Calculated properties

At the r²SCAN level, the (100) surface of Y5Bi4Te (space group I4/m) (9.8 Å film) (remark: doubtful) shows a N(E) within ~0.2 eV of EF of 0.349 states/eV per atom. At the rVV10 level, the (001) surface of La2Rh2Zn (space group C2/c) (11.5 Å film) shows a N(E) within ~0.2 eV of EF of 0.667 states/eV per atom. At the GGA-PBEsol level, the (100) surface of ScNiSi3 (space group Cmmm) (3.8 Å film) shows a N(E) within ~0.2 eV of EF of 0.597 states/eV per atom. According to r²SCAN+SOC, Au5Ca4In (space group P4/mmm) has a N(E) within ~0.2 eV of EF of 0.474 states/eV per atom. According to DFT-LDA, Al4Ba3(010) (space group Immm) (slab thickness = 12.7 Å) has a N(E) within ~0.2 eV of EF of 0.758 states/eV per atom. According to HSEsol, HfN2Zr3(010) (space group Amm2) (slab thickness = 11.4 Å) has a N(E) within ~0.2 eV of EF of 0.434 states/eV per atom. According to HISS, GdPtSi(110) (space group I4_1md) (slab thickness = 4.3 Å) has a N(E) within ~0.2 eV of EF of 0.484 states/eV per atom, a spin polarization near the Fermi level of 56.97 % and a maximum site-projected spin moment of 7.194 μB. At the HSE level, Mo3Nb2Ta(110) (space group Amm2) (slab thickness = 7.8 Å) shows a N(E) within ~0.2 eV of EF of 0.656 states/eV per atom. According to r²SCAN, Al4AuSc5(110) (space group P4/mmm) (slab thickness = 7.1 Å) has a N(E) within ~0.2 eV of EF of 0.889 states/eV per atom. At the r²SCAN+SOC level, CaIrSr2(010) (space group Pnma) (slab thickness = 9.7 Å) shows a N(E) within ~0.2 eV of EF of 0.384 states/eV per atom. At the r²SCAN level, MoRh4Zr5(110) (space group P4/mmm) (slab thickness = 4.7 Å) (remark: doubtful) shows a N(E) within ~0.2 eV of EF of 0.893 states/eV per atom. According to r²SCAN+SOC, YZnZr2 (space group P4mm) has a N(E) within ~0.2 eV of EF of 1.063 states/eV per atom and an average Fermi velocity of 2.157 10⁵ m/s. According to r²SCAN, AgAu5(100) (space group Cmmm) (slab thickness = 12.4 Å) has a N(E) within ~0.2 eV of EF of 0.258 states/eV per atom. According to r²SCAN+D3(BJ)-ATM+SOC, BaP2Pt2Y (space group P-3m1) has a N(E) within ~0.2 eV of EF of 0.240 states/eV per atom. According to rev-vdW-DF2, a film with its surfaces parallel to the (010) planes of Hf2In3Zr (~13 Å slab cut parallel to the {110} planes of the tetragonal parent structure) has a N(E) within ~0.2 eV of EF of 0.690 states/eV per atom. At the r²SCAN level, the (010) surface of YbPtGe (space group Pnma) (4.4 Å film) (remark: doubtful) shows a N(E) within ~0.2 eV of EF of 2.845 states/eV per atom. According to r²SCAN, In6Sn7(0001) (space group R-3m) (slab thickness = 10.1 Å) has a N(E) within ~0.2 eV of EF of 0.491 states/eV per atom. According to r²SCAN, Ca2CuNi3Si2(11-20) (space group P3m1) (slab thickness = 4.0 Å) has a N(E) within ~0.2 eV of EF of 0.663 states/eV per atom. According to HSE, AgIn2Sc3(110) (space group P4/mmm) (slab thickness = 4.7 Å) has a N(E) within ~0.2 eV of EF of 0.843 states/eV per atom. According to r²SCAN, CoCrMnSi (space group F-43m) has a N(E) within ~0.2 eV of EF of 0.323 states/eV per atom, an average Fermi velocity of 4.500 10⁵ m/s, a spin polarization near the Fermi level of 94.33 % and a maximum site-projected spin moment of 3.533 μB. According to HSE12s, Au2Ge2Sr(110) (space group P4/nmm) (slab thickness = 8.9 Å) has a N(E) within ~0.2 eV of EF of 0.386 states/eV per atom. According to mBEEF, Nb3VGa2C2 (space group P3m1) has a N(E) within ~0.2 eV of EF of 0.481 states/eV per atom. According to GGA-PBEsol, FeNi8Pt2(100) (space group C2/m) (slab thickness = 12.3 Å) has a N(E) within ~0.2 eV of EF of 1.161 states/eV per atom, a spin polarization near the Fermi level of -63.24 % and a maximum site-projected spin moment of 2.825 μB. At the SOGGA level, a film with its surfaces parallel to the (001) planes of Cu2NiTi (~10 Å slab cut parallel to {001} of the tetragonal parent structure, with Co occupying the outermost Cu sites) shows a N(E) within ~0.2 eV of EF of 0.686 states/eV per atom. At the r²SCAN level, CuP2Zr(100) (space group P4/nmm) (slab thickness = 5.3 Å) shows a N(E) within ~0.2 eV of EF of 0.510 states/eV per atom. According to GGA-PBEsol, IrLa2Pd(110) (space group P4/mmm) (slab thickness = 10.1 Å) has a N(E) within ~0.2 eV of EF of 0.625 states/eV per atom. At the GGA-PBEsol level, H2Hf2Pd(101) (space group I4/mmm) (slab thickness = 12.2 Å) shows a N(E) within ~0.2 eV of EF of 0.627 states/eV per atom. According to r²SCAN, a film with its surfaces parallel to the (10-10) planes of Al3RhSc3Sn2 (slab thickness of about 12 Å, indexed in the ordered cell, Sc atoms nearest the surface replaced with Zr) (remark: doubtful) has a N(E) within ~0.2 eV of EF of 0.292 states/eV per atom. According to r²SCAN, Bi2Hf3P2Ti(11-20) (space group P3m1) (slab thickness = 9.4 Å) has a N(E) within ~0.2 eV of EF of 0.415 states/eV per atom. According to HSE, C2SeSnTi4 (space group P-6m2) has a N(E) within ~0.2 eV of EF of 0.349 states/eV per atom. According to HSE, MgRh4Sb2Y(11-20) (space group R-3m) (slab thickness = 11.1 Å) has a N(E) within ~0.2 eV of EF of 0.414 states/eV per atom. At the r²SCAN level, AgHfPd2(110) (space group P4/mmm) (slab thickness = 7.2 Å) (remark: doubtful) shows a N(E) within ~0.2 eV of EF of 0.420 states/eV per atom.